Q: What does HSEsol give for AgCuIn2Se4 [I-42m]?
A: The m_e* is 0.06 m0.

Task: estimate the DFT (r2SCAN) result for CeIrAlH2 [P63/mmc].
Answer: density of states within about 0.4 eV of the Fermi energy 0.639 states/eV per atom, spin polarization P close to the Fermi level 42.49 % and maximum local spin moment 0.878 μ_B

Task: estimate the vdW-DF3-opt1 result for a phosphorus atom occupying a germanium lattice site (P_{Ge}) in Al2GeS [I-42d] (1/8 substitution).
Answer: calculated widest gap in the density of states around E_F 1.180 eV and calculated energy gap between occupied and unoccupied states 0.000 eV

Task: estimate the r2SCAN+SOC result for Br substituting for Te in CuInSTe [Cc] (1 in 8) (remark: doubtful: it includes the strain energy of another functional's geometry).
Answer: substitutional energy 0.44 eV

Q: What does DFT (r2SCAN) give for a neutral oxygen-site vacancy (V_{O}) (site 2 of 2) in MgGa2HfO6 [R3] (supercell of 40 atoms)?
A: The average outward movement of the atoms coordinating the defect site is -0.076 Å and the maximum host-atom displacement is 0.590 Å.

Q: What does hybrid DFT (HSE06) give for a neutral titanium-site vacancy (V_{Ti}) (site 1 of 3) in ordered Zr1.5Ti1.5TaSi4 [Pm] (supercell of 32 atoms)?
A: The density of states within about 0.4 eV of the Fermi energy is 0.326 states/eV per atom.

Task: estimate the MACE-MPA-0 (machine-learned potential) result for a (110) slab of TiVWMn [F-43m] (4.2 Å thick).
Answer: surface energy 2.19 J/m²

Q: What does DFT (r2SCAN) give for a (101) slab of FeAuZn [P4/nmm] (11.3 Å thick)?
A: The surface energy is 1.37 J/m².

Q: What does EV93 give for Na substituting for Si in stishovite (SiO2) [P42/mnm] (1 in 16) (remark: doubtful: the moment doesn't fit the electron count, so bands are partly filled on this k-mesh)?
A: The M_tot per cell is 1.919 μ_B and the maximum local spin moment is 0.224 μ_B.

Task: estimate the AM05 result for Hf4NbMoC4N2 [C2].
Answer: calculated energy gap 0.00 eV

Q: What does hybrid DFT (HSE06) give for a neutral S vacancy (next to 1 Cd and 3 Zn) in CdZn3S3Se [Amm2] (32-atom cell, from the pure elements) (remark: doubtful: it includes the strain energy of another functional's geometry)?
A: The formation energy E_f is 2.89 eV.

Task: estimate the DFT (r2SCAN) result for a chromium atom occupying a vanadium lattice site (Cr_{V}) in VMo7 [P4/mmm] (1/4 substitution).
Answer: density of states within about 0.4 eV of the Fermi energy 0.551 states/eV per atom

Task: estimate the DFT (LDA) result for Ga2Te3Se2 [C2/m] (remark: doubtful: the cell and its end members may not have kept one structure).
Answer: enthalpy of mixing ΔH_mix from the C2/m end members Ga2Se5 and Ga2Te5 6.371 meV atom⁻¹

Task: estimate the OFR2 result for La2AsSe [P4/mmm].
Answer: density of states within about 0.2 eV of the Fermi energy 0.406 states/eV per atom and mean magnitude of the group velocity on the Fermi surface 6.265 10⁵ m/s

Q: What does hybrid DFT (HSE06) give for LaTaN2O [P21/m]?
A: The V/N is 17.5 A^3/atom.

Task: estimate the DFT (r2SCAN) result for K substituting for La (next to 4 Cu, 10 Ge and 1 Pt) in La2PtCuGe4 [C2] (1 in 8).
Answer: substitutional energy 2.75 eV

Task: estimate the r2SCAN+SOC result for a zinc atom occupying a vanadium lattice site (Zn_{V}) in C15 TaV2 [Fd-3m] (1/16 substitution).
Answer: substitutional energy -0.01 eV

Task: estimate the hybrid DFT (HSE06) result for a (11-20) slab of Hf4GePN2 [P-6m2] (8.2 Å thick).
Answer: calculated energy gap 0.00 eV

Task: estimate the hybrid DFT (HSE06) result for CaNiPd3Ga6 [P-6m2].
Answer: enthalpy of formation -0.65 eV atom⁻¹

Q: What does PET-MAD-S 1.6 (machine-learned potential) give for Ta4InSe4S4 [F-43m]?
A: The enthalpy of formation is -1.03 eV atom⁻¹.

Q: What does r2SCAN+rVV10 give for Nb2WTiO8 [Cmmm]?
A: The calculated energy gap is 0.00 eV.

Q: What does MACE-MPA-0 (machine-learned potential) give for NiAu4Ag [P4/mmm]?
A: The G_H is 28.75 GPa, the E_VRH is 80.09 GPa, the stiffness matrix element C11 is 166.2 GPa, the stiffness matrix element C12 is 97.47 GPa, the stiffness matrix element C13 is 114.5 GPa and the stiffness matrix element C33 is 138.9 GPa.

Task: estimate the hybrid DFT (HSE06) result for Fe2Pd4Ni5 [C2/m] (remark: doubtful: the cells may be in different spin or electronic states, so their differences needn't come from the stated change).
Answer: magnetic moment 1.13 Bohr magnetons per atom

Q: What does BEEF-vdW give for a neutral H interstitial in Fe3Pt2Ni3 [P4mm] (32-atom cell)?
A: The density of states within about 0.4 eV of the Fermi energy is 0.918 states/eV per atom, the spin polarization P close to the Fermi level is -52.38 %, the M_tot per cell is 44.49 μ_B and the maximum local spin moment is 2.928 μ_B.

Q: What does hybrid DFT (HSE06) give for a silicon atom occupying a phosphorus lattice site (Si_{P}) in CuGa3P2Se2 [P-4m2] (12.5% Si doping)?
A: The calculated widest gap in the density of states around E_F is 1.468 eV and the calculated energy gap between occupied and unoccupied states is 0.000 eV.

Task: estimate the PBEsol+DMFT result for ZrNi2 [Fd-3m].
Answer: calculated energy gap 0.00 eV

Task: estimate the r2SCAN+SOC result for a (11-20) slab of ordered Hf0.5Ti0.5N [R-3m] (9.3 Å thick) (remark: doubtful: it includes the strain energy of another functional's geometry).
Answer: surface energy 2.87 J/m²

Task: estimate the hybrid DFT (HSE06) result for In4AlP2Sb3 [P1].
Answer: calculated widest gap in the density of states around E_F 0.514 eV and calculated energy gap between occupied and unoccupied states 0.514 eV

Q: What does DFT (r2SCAN) give for a (010) slab of Ge2Si2C [Cm] (5.4 Å thick)?
A: The surface energy is 1.44 J/m².

Task: estimate the DFT (r2SCAN) result for HfCo2P2 [P-3m1].
Answer: V/N 13.7 A^3/atom

Task: estimate the DFT (PBEsol) result for a cadmium atom occupying a titanium lattice site (Cd_{Ti}) in Sn2TiO4 [P42/mbc] (1/4 substitution).
Answer: substitutional energy 6.90 eV

Q: What does DFT (PBEsol) give for AlBiO3 [C2/m]?
A: The enthalpy of formation is -2.16 eV atom⁻¹.